Ti2Pt3Zn2 in R-3m, rhombohedral | DFT (r2SCAN) | elastic constant (C11) 263 GPa | elastic constant (C12) 140 GPa | elastic constant (C13) 96.0 GPa | elastic constant (C33) 259 GPa | elastic constant (C44) 7.1 GPa | elastic constant (C14) 7.5 GPa
ordered Sr0.75Ca0.25Se in Cmmm, orthorhombic | r2SCAN+rVV10 | elastic constant (C11) 88.8 GPa | elastic constant (C12) 15.9 GPa | elastic constant (C13) 40.2 GPa | elastic constant (C22) 113 GPa | elastic constant (C23) 16.1 GPa | elastic constant (C33) 88.3 GPa
Sr5(BO3)3F in Pnma, orthorhombic | DFT (r2SCAN) | elastic constant (C11) 118 GPa | elastic constant (C12) 35.2 GPa | elastic constant (C13) 59.6 GPa | elastic constant (C22) 108 GPa | elastic constant (C23) 41.6 GPa | elastic constant (C33) 173 GPa
ZnCN3H6I3 in P1, triclinic | r2SCAN+rVV10 | elastic constant (C24) 1.7 GPa | elastic constant (C25) -2.5 GPa | elastic constant (C26) 0.7 GPa | elastic constant (C34) 0.9 GPa | elastic constant (C35) -3.5 GPa | elastic constant (C36) -0.8 GPa
Zn2FeIrO6 in P21/c, monoclinic | r2SCAN+U | elastic constant (C46) 3.0 GPa
Sm3AuO6 in P-1 | DFT (r2SCAN) | elastic constant (C45) 6.0 GPa | elastic constant (C46) -6.4 GPa | elastic constant (C56) -7.8 GPa
CuAuGa2Se4 in I-42m | DFT (r2SCAN) | elastic constant (C11) 86.5 GPa | elastic constant (C12) 55.2 GPa | elastic constant (C13) 56.3 GPa | elastic constant (C33) 89.4 GPa | elastic constant (C44) 24.6 GPa | elastic constant (C66) 27.5 GPa
BaUO2(PO4)F in P21/c, monoclinic | DFT (r2SCAN) | elastic constant (C46) 6.4 GPa
FePt4 in I4/m | DFT (r2SCAN) | elastic constant (C16) -20.7 GPa
Sb2Se in C2/m, monoclinic | r2SCAN+rVV10 | elastic constant (C46) 4.7 GPa
beta-BaMo2TeO9 | DFT (r2SCAN) | elastic constant (C46) -4.1 GPa
SrCu2O3 in Cmmm, orthorhombic | DFT (r2SCAN) | elastic constant (C11) 292 GPa | elastic constant (C12) 144 GPa | elastic constant (C13) 31.8 GPa | elastic constant (C22) 305 GPa | elastic constant (C23) 42.3 GPa | elastic constant (C33) 111 GPa